Calculated properties

r²SCAN gives the 102 O atoms in amorphous In-Ga-Zn oxide (In:Ga:Zn = 1:4:1) (defect-free, quenched sample 1) (remark: not checked against measurements; a learned potential made the glass) a mean initial-state O 1s binding-energy shift (of the 19 bonded to 2 Ga and 1 Zn, relative to the mean of all) of -0.06 eV, a mean initial-state O 1s binding-energy shift (of the 19 bonded to 3 Ga, relative to the mean of all) of 0.00 eV, a mean initial-state O 1s binding-energy shift (of the 5 bonded to 3 Ga and 1 Zn, relative to the mean of all) of 0.57 eV, a mean initial-state O 1s binding-energy shift (of the 4 bonded to 2 In and 1 Ga, relative to the mean of all) of -0.13 eV, a mean initial-state O 1s binding-energy shift (of the 3 bonded to 2 In and 2 Ga, relative to the mean of all) of -0.04 eV and a mean initial-state O 1s binding-energy shift (of the 28 bonded to 1 In and 2 Ga, relative to the mean of all) of -0.09 eV.
RPBE//rev-vdW-DF2 gives breakdown of Ti(NH)I4 already adsorbed on N/Ti-terminated TiN(100) into TiI4* and NH* (remark: this method puts whole depositions too far uphill; an adsorbed state has a lower form, perhaps behind a barrier) a reaction energy (each species adsorbed separately) of 1.47 eV.
r²SCAN+rVV10//rev-vdW-DF2 predicts that solid Cr(C5H4Me)2 (molecular crystal, space group P21/c, 4 formula units per primitive cell) (remark: the same calculation in rev-vdW-DF2 missed its lab check on differences between like compounds) has a static sublimation energy (no vibrations) of 98.5 kJ/mol and a sublimation enthalpy at 298 K (estimated as the static energy minus 2RT) of 93.6 kJ/mol.
r²SCAN gives O on N's site next to interstitial H in wurtzite AlN [P63mc] (in its lowest form at each charge) (remark: the pair may not be bound; not checked against measurements) a relaxation volume (charge +2, Fermi level at the valence band top) of 5.4 Å³, a relaxation volume (charge +2, Fermi level at the conduction band bottom) of 18.9 Å³, a slope of the formation energy with tensile biaxial strain in the (001) plane (charge +2, Fermi level at the valence band top) of 88 meV/%, a slope of the formation energy with tensile strain under uniaxial stress along [100] (charge +2, Fermi level at the valence band top, minimum over orientations) of 25 meV/% and a slope of the formation energy with tensile strain under uniaxial stress along [100] (charge +2, Fermi level at the valence band top, maximum over orientations) of 35 meV/%.
r²SCAN+rVV10 predicts that 1,3-cyclohexadiene adsorbed on hydroxylated α-Al2O3(0001), with 15.3 bridging OH per nm² (coverage 0.73 per nm², intact) has a shortest nonbonded distance from adsorbate C to surface H of 2.37 Å.
CCSD(T)//ωB97X-D3(BJ) predicts that gas-phase dissociative electron capture by [AlH3(thf)] producing [AlH3]⁻ and neutral tetrahydrofuran (thf: tetrahydrofuran) (remark: not checked against measurements) has a thermochemical threshold energy at 0 K of 0.72 eV.
rev-vdW-DF2 gives the reaction CCHC(C)O* → CCHCC* + O* on Ru(10-11) (remark: not checked against measurements) a reaction energy (each species adsorbed separately) of -0.50 eV.
transition-state theory on HSE06-D3(BJ)//r²SCAN+rVV10 predicts that the reaction RuO4 → RuO4* (in which the surface's Si-N bond parts) at a full inhibitor layer of benzenethiol (bound by PhSH + NH2* → C6H5S* + NH3; 3.4 per nm²), less one molecule per cell, on NH2/NH-terminated amorphous Si3N4 (4.3 NH2/nm², 4.3 NH/nm²) (1.16 nm² cell, gas at 10 Pa) (remark: not checked against measurements; a higher saddle may lie on the way; from a constrained structure, not a true saddle; its edge-sharing tetrahedra may be unusually reactive; one patch of a glass that a learned potential made; the slab has a lower form; with estimated vibrations) has a log10 of the rate constant of the reaction from the adsorbed state in s⁻¹ (250 °C) of -8.0.
ωB97M-V/C-PCM//B3LYP-D4 with no outer waters and a literature proton hydration energy gives the aqueous half-reaction [WO2(OH)2(H2O)2] + e⁻ ⇌ [WO(OH)4(H2O)]⁻ (remark: the same calculation in ωB97M-V/SMD missed its lab check) a standard reduction potential vs SHE of -0.60 V.
HSE predicts that interstitial Pd in α-SnO [P4/nmm] has a distance from the Pd atom to its nearest neighbour, Sn (charge 0) of 2.49 Å.
rev-vdW-DF2 gives an antiparallel bilayer of boron phosphide on WS2 in AbA Ba stacking (sites lettered from the bottom, anions in capitals, strained to a common lattice) (remark: not checked against measurements) a valence band maximum relative to the vacuum above of -5.300 eV and a conduction band minimum relative to the vacuum above of -4.359 eV.
LC-ωPBE-D3(BJ)/SMD//B3LYP-D4 gives the wet-etch step in which HF in water breaks the Si-O bond of the SiO2 cluster model Si(OH)2F-OSiH3 (no further explicit waters, etchant at 1 mol/L, associative path) (remark: this method missed its lab check; in ωB97M-V/SMD it lies below a neighboring minimum, so is no barrier from that side; the vibrations don't confirm a saddle) a Gibbs energy of the third transition state relative to the separated reactants (Si-O breaks, 25 °C) of 27.9 kJ/mol.